- ordered AlSb0.75As0.25 (P-43m, no. 215), Al-site Er (Er_Al), chemically ordered alloy: DD-RSH-CAM d_min(Er–As), q = 0 2.75 Å, erbium displacement from the lattice site in the 0 charge state 0.19 Å
- amorphous SiO2 with 4.1 OH per nm², band of the N-C stretch of CH2 bonded to C and N (mixed with the N-C stretch of CH3 bonded to N; C-C stretch of CH3 bonded to C; the 2nd highest in wavenumber of 3 such; one mode per cell) at the reacting site before the step O-H* + O-Hf(NEtMe)3* → (O)2Hf(NEtMe)2* + HNEtMe (earlier: Hf(NEtMe)4 binds at O-H and loses NEtMe as HNEtMe), 1.5 nm² cell: PBEsol (remark: not checked against measurements; one small patch, and a learned potential made the glass; rough, from few k-points) integrated IR absorption intensity per cell, summed over both in-plane polarisations 28 km/mol
- cubic Y2O3 (Ia-3), Si on Y's site, charge +2, spin 1/2, on the Y site with 6 O at a mean 2.28 Å, about C1 symmetry, nucleus: Y with 6 O at 2.21 to 2.53 Å, 2.34 Å from the atom with the most spin: HSE06 ∫(ρ↑ − ρ↓) dV over the atom's Voronoi cell -0.006 electrons, atomic s spin population ρ_s (PAW sphere) -0.001 electrons, p-orbital spin population in the atom's PAW sphere -0.005 electrons, d-orbital spin population in the atom's PAW sphere -0.007 electrons
- reaction Ni(EtCp)2(g) + 28 N2O(g) → Ni(s) + 14 CO2(g) + 9 H2(g) + 28 N2(g): r2SCAN+rVV10//rev-vdW-DF2 (remark: this method missed its lab check, putting depositions too far uphill) reaction energy (electronic) -65.21 eV, ΔG_rxn (200 °C, each gas at 1 bar) -82.55 eV, ΔG_rxn (300 °C, each gas at 1 bar) -85.57 eV, ΔG_rxn (400 °C, each gas at 1 bar) -88.66 eV